Calculated properties

With DFT-LDA, we obtain for rock salt AlN (relaxed lattice, no epitaxial constraint) (remark: the same calculation in HSE06 missed its lab check) a computed VBM–CBM gap of 4.69 eV. Calculations on a 4-layer-thick MoSe2 film with an AbA–CaC–AcA–CaC stacking pattern (sites labeled bottom to top, uppercase for anions and lowercase for cations) with optB86b-vdW (remark: not checked against measurements) yield a computed VBM–CBM gap of 0.96 eV. With HSE06 on r2SCAN+rVV10 geometries, we obtain for the α-PbO2 phase of TiO2 with 1 Sc substituting for Ti and 1 F for O per 8-formula-unit cell (lowest in energy of the arrangements tried, cell shape and volume relaxed, space group P1) (remark: not checked against measurements; the α-PbO2-type cell's phonons weren't tested) a computed VBM–CBM gap of 4.39 eV. Calculations on a two-dimensional GeS monolayer with the SnS-type lattice (under +2% uniaxial strain along the armchair direction, zigzag lattice constant fixed, relaxed from a polar initial structure) with DFT-LDA (remark: not checked against measurements) yield a computed VBM–CBM gap of 1.25 eV. Calculations on Si-doped o-ZrO2 (Pca2₁) at 12.5% of the cation sites, with the dopants layered in successive adjacent cation planes perpendicular to a (supercell of Zr28Si4O64, σij = 0 for all components) with GGA-PBEsol (remark: not checked against measurements) yield a computed VBM–CBM gap (counting any defect levels) of 3.49 eV. With DFT-LDA, we obtain for antiparallel bilayer PtS2 with AbC AcB stacking (-4% in-plane biaxial strain, sites labeled bottom to top, uppercase for anions and lowercase for cations) (remark: not checked against measurements) a computed VBM–CBM gap of 0.95 eV. Calculations on polar orthorhombic Hf0.5Zr0.5O2 (space group Pca2₁) (zero pressure, one Hf16Zr16O64 SQS) with GGA-PBEsol yield a computed VBM–CBM gap of 4.03 eV. With r2SCAN+rVV10, we obtain for germanium-doped ZrO2, antipolar orthorhombic phase (Pbca), dopant concentration 6.25% of cation sites (Zr30Ge2O64 SQS supercell, one configuration, matched to the polar phase's (001) plane at +1% biaxial strain, own lowest-energy orientation) (remark: not checked against measurements) a computed VBM–CBM gap (counting any defect levels) of 3.72 eV. With r²SCAN, we obtain for zb-Al0.67Sc0.33N:B with B on 12.5% of cation sites (zero pressure, one Al26Sc16B6N48 SQS) (remark: the same calculation in HSE06 missed its lab check) a computed VBM–CBM gap (counting any defect levels) of 2.20 eV. Calculations on perovskite-type CaTiO3 with 2 Nb on the Ti sublattice and 1 vacancy on the Ca sublattice per 8 formula units (lowest in energy of the arrangements tried, cell shape and volume relaxed, space group P1) with HSE06 on r2SCAN+rVV10 geometries (remark: not checked against measurements) yield a computed VBM–CBM gap of 3.85 eV. Calculations on vacancy-compensated Sc-doped Pca2₁ ZrO2, Sc on 6.25% of cation sites and vacancies on 1.56% of O sites (Zr30Sc2O63 SQS supercell, one configuration, matched to the polar phase's (111) plane at -3% biaxial strain, own lowest-energy orientation) with DFT-LDA (remark: not checked against measurements) yield a computed VBM–CBM gap (counting any defect levels) of 3.33 eV. With HSE, we obtain for monoclinic P21/c ZrO2 co-doped with Sc (9.38%) and V (9.38%) on the cation sublattice (zero pressure, one Zr26Sc3V3O64 SQS) (remark: not checked against measurements) a computed VBM–CBM gap (counting any defect levels) of 3.70 eV.